dicyanogen (Pbca), external pressure of 1 GPa by HSE06+D3 -> volume per atom 15.6 A^3/atom
cadmium silicon phosphide (I-42d) by HSE06 -> computed min. direct gap 2.029 eV; vs lab value: smallest direct gap 2.65 eV (chalcopyrite, 293 K, thermoreflectance)
Ir<sub>4</sub>CoAl<sub>5</sub> (P4/mmm) by PBEsol -> net magnetic moment μ 0.03 μB per atom
VMoNi<sub>14</sub> (Imm2) by HSE06 -> computed E<sub>g</sub> 0.00 eV
RbInBiH (P3m1) by r2SCANh (remark: doubtful) -> computed min. direct gap 0.681 eV
Hg<sub>2</sub>Mg<sub>4</sub>S<sub>3</sub>Se<sub>3</sub> (P3m1) by PBEsol -> computed E<sub>g</sub> 0.80 eV
β-PbO (Pbcm), -0.8% uniaxial strain along [001] by r2SCAN+D3(BJ) (remark: doubtful) -> hole conductivity effective mass (directional harmonic mean) 2.360 m0
CsCl-type RuGa, +1.5% (001) biaxial strain, out-of-plane dimension fixed by LDA -> density of states within about 0.2 eV of the Fermi energy 0.935 states/eV per atom, mean Fermi speed 4.700 10⁵ m/s
Pb<sub>5</sub>Si<sub>4</sub>C<sub>3</sub> (Pm), external pressure of 2 GPa by r2SCAN -> density of states within about 0.4 eV of the Fermi energy 0.232 states/eV per atom
MgGe2 (P42/mnm) by r2SCAN -> computed E<sub>g</sub> 0.00 eV
Hg2Be3Se3Te2 (Cm), +1% uniaxial strain along [010] by PBEsol -> electron effective mass m* 0.12 m0
YbRh<sub>3</sub>B<sub>2</sub> (P6/mmm) by MACE-MPA-0 (machine-learned potential) -> formation energy -0.72 eV per atom